| formula | symmetry | system | theory | net magnetic moment μ [μB per atom] |
|---|---|---|---|---|
| TaFeTe₂ | P3m1, trigonal | ↑↑↓ | HSEsol | 0.1 |